Computed values

NiDy₂Si₂ in C2/m was studied in r2SCAN, where its formation enthalpy equals -0.87 eV/atom.
Nb₆Mg₃O₁₁ in P3̄m1 was studied in r2SCAN, where its formation enthalpy equals -2.68 eV/atom.
CrLaSe₃ in Pnma was studied in r2SCAN, where its formation enthalpy equals -1.60 eV/atom.
Cu₂Y₂Si₃ in Cmcm was studied in r2SCAN, where its formation enthalpy equals -0.69 eV/atom.
Within r2SCAN+rVV10, ZnY₄Te₃ in Cmcm is found to have a formation enthalpy of -1.27 eV/atom.
ordered In₀.₈₇₅Ga₀.₁₂₅Sb in F4̄3m was studied in r2SCAN+rVV10, where its formation enthalpy equals -0.20 eV/atom.
Al₄W in Cmmm was studied in r2SCAN, where its formation enthalpy equals 0.25 eV/atom.
Within r2SCAN, hexagonal BiPO₄ in P3₁21 is found to have a formation enthalpy of -2.08 eV/atom. When BiPO4 (monoclinic, P21/c) is measured, the formation enthalpy is -1173 kJ/mol, or -2.026 eV/atom.
Within r2SCAN+rVV10, AgGeSiP₃ in Cm is found to have a formation enthalpy of -0.08 eV/atom.
Ga₂Sr₃O₆ in R3̄ was studied in r2SCANh, where its formation enthalpy equals -2.63 eV/atom.
Ca2NbN2 in P-3m1 was studied in r2SCAN+rVV10, where its formation enthalpy equals -1.09 eV/atom.
Within r2SCAN+U+rVV10, Fe₃Sr₃SbSi₂O₁₄ in P321 is found to have a formation enthalpy of -2.59 eV/atom.
Within revTPSS, D03 W₃Ta is found to have a formation enthalpy of -0.09 eV/atom.
Within r2SCAN, Au₃NaO₄ in P2₁/c is found to have a formation enthalpy of -0.50 eV/atom.
Within r2SCAN, SnIn₅Sb₃Te in P1 is found to have a formation enthalpy of -0.24 eV/atom.
Pb in Fm-3m was studied in r2SCAN+rVV10, where its formation enthalpy equals 0.00 eV/atom.